Simulation summary

alpha-cristobalite SiO2 (101) surface, single silanol coverage 4.9 /nm², reaction Hf-O-H* + ZrCl4 → Hf-O-ZrCl3* + HCl (next cycle's ligand exchange; following O-H* + HfCl4 → O-HfCl3* + HCl and then O-HfCl3* + H2O → O-HfCl2(OH)* + HCl and then O-HfCl2(OH)* + H2O → O-HfCl(OH)2* + HCl and then O-HfCl(OH)2* + H2O → O-Hf(OH)3* + HCl; the grafted Hf is bonded to one O and one OH of the surface), A = 1.63 nm² per surface cell / HSE06-D3(BJ)//r²SCAN+rVV10 (remark: r2SCAN+rVV10 missed its lab check on barriers; a lower path may exist) / activation barrier relative to the adsorbed state: 1.17 eV / overall energy barrier including desorption (largest rise from any state to a later one): 1.37 eV
Ge(001)-(2×1):H surface, apart from the reacting sites, reaction CH3* + H* → CH4(g) (recombinative desorption) at facing atoms of two dimer rows (Ge-CH3 and Ge-H), A = 2.56 nm² per surface cell / HSE06-D3(BJ)//r²SCAN+rVV10 (remark: r2SCAN+rVV10 missed its lab check on barriers) / barrier height: 2.41 eV / energy barrier of the reverse surface reaction, from adsorbed products: 1.21 eV
otherwise adsorbate-free AlN(10-10), reaction In(CH3)2* → InCH3* + CH3* (decomposition of an adsorbed fragment; the group's CH3 moves to a surface Al atom that is three or more bonds from its site, and its In atom bonds to a surface N atom that is two bonds from its site) at two bonded surface atoms (Al-H and N-In(CH3)2), in-plane supercell area of 1.23 nm² / r²SCAN+rVV10 (remark: this method missed its lab check on barriers; the saddle may be that of another motion) / activation energy E_a: 0.09 eV / reverse activation barrier E_a,r: 0.44 eV
Si(111), with one H on each top Si atom, etch step (*Si)3SiH + NF2(g) → (*Si)3Si• + NHF2(g) (NF2• taking H), 1.15 nm² cell / r²SCAN+rVV10 (remark: this method missed its lab check on barriers; semilocal DFT tends to lower or remove radicals' barriers) / activation barrier relative to the adsorbed reactants: 0.41 eV / saddle-point energy relative to the separated-reactant asymptote: 0.29 eV / backward activation energy E_a,b (adsorbed products as reference): 0.28 eV / overall energy barrier (largest increase from any state to a subsequent one, including desorption): 0.41 eV
TiN(111) surface with every next-layer N site occupied by NH, reaction N-TiF3* + NH3 → N-TiF2(NH2)* + HF (co-reactant's ligand exchange; following N-H* + TiF4 → N-TiF3* + HF; the grafted Ti is bonded to one N of the surface), A = 0.93 nm² per surface cell / RPBE//r²SCAN+rVV10 (remark: r2SCAN+rVV10 missed its lab check on barriers) / activation barrier relative to the adsorbed state: 1.10 eV / ΔE_TS with reactants at infinite separation as reference: 1.22 eV / energy barrier of the reverse surface reaction, from adsorbed products: 0.21 eV / overall energy barrier including desorption (largest rise from any state to a later one): 1.39 eV
OH-functionalized amorphous Ta2O5 at 4.7 OH/nm², etch step HBr(g) → Br (held as an anion, near the surface but with no covalent bond to it) + H (on 1 O) (HBr splitting its H-Br bond, starting over Ta and O), simulation cell of 1.27 nm² / r²SCAN+rVV10 (remark: not checked against measurements; no saddle was found; one patch of a glass that a learned potential made; the barrier from the intact adsorbed state is unknown; the surface is metastable, as it has a lower form) / reaction barrier relative to the initial structure of the pathway: 0.00 eV
GaAs (110) surface, otherwise clean, reaction CH3* + H* → CH4(g) (recombinative desorption) at two bonded surface atoms (Ga-CH3 and P-H), A = 1.35 nm² per surface cell / rev-vdW-DF2//r²SCAN+rVV10 (remark: r2SCAN+rVV10 missed its lab check on barriers; a higher saddle may lie on the way) / barrier height: 1.78 eV / energy barrier of the reverse surface reaction, from adsorbed products: 1.86 eV
amorphous Al2O3 with a surface OH concentration of 7.2 × 10¹⁴ cm⁻², etch step *Al + *OH + HCl(g) + H2O(g) → *Al-Cl + H2O(g) + H2O(g) (HCl turning OH into H2O, with H2O as the proton's relay), surface area of 1.11 nm² per cell / RPBE//r²SCAN+rVV10 (remark: not checked against measurements; a barrierless path may exist; a higher saddle may lie on the way; one patch of a glass that a learned potential made; other bonds change too; the saddle covers only a later part of the step; the saddle may be that of another motion; the surface is metastable, as it has a lower form) / activation barrier relative to the adsorbed state: 0.17 eV
clean Si(001)-2×1, strained by −1.5% in its plane, reaction Ga (adatom) + Si (top layer) → Ga (top layer) + Si (adatom) (an adatom's exchange into the top layer), 2.29 nm² cell / HSE06-D3(BJ)//r²SCAN+rVV10 (remark: not checked against measurements; its electronic state is in doubt) / barrier height: 1.79 eV / reverse activation barrier E_a(rev): 1.09 eV
Zn2SiO4 with an amorphous structure, reaction Si-O + NH3 → Si-NH2 + H-O of one molecule with one Si-O bond, at one typical 1.61 Å bond of the attacked SiO4 unit, leaving O shared by 1 Si and 2 Zn, its other bonds at 108° and 143° to this one / r²SCAN on r²SCAN+rVV10 geometries (remark: barely checked against measurements; a learned potential made the glass; other bonds change too; probably about 0.2 eV too low, to judge by coupled cluster on molecules; the search is unsure in glasses with a metal; includes the molecule's move from another atom, where it may react more easily; the attacked bond doesn't fully break) / barrier height from the molecule's lowest-energy configuration adjacent to the bond: 1.76 eV
otherwise clean Si(001)-(2×1) surface whose top layer is Ge, reaction Ga(C2H5)2* → GaC2H5* + H* + C2H4(g) (β-hydride elimination; the group's β H atom goes to a surface Ge atom that is three or more bonds from its site) at the two atoms of one dimer (Ge-Ga(C2H5)2 and Ge-H), in-plane supercell area of 2.36 nm² / RPBE//r²SCAN+rVV10 (remark: not checked against measurements; the surface rearranged as it relaxed) / activation energy E_a: 0.91 eV / reverse energy barrier from the product state before desorption: 0.63 eV
2×1 reconstruction of the clean Ge(001) surface, reaction NH3(g) → NH2* + H* (dissociative adsorption; NH2 goes to the Ge atom and H to the Sn atom) at the two atoms of one dimer (bare Ge and bare Sn), A = 2.56 nm² per surface cell / r²SCAN+rVV10 (remark: this method missed its lab check on barriers) / activation barrier relative to the adsorbed state: 1.76 eV / ΔE_TS with reactants at infinite separation as reference: 0.50 eV / reverse activation barrier E_a(rev): 1.12 eV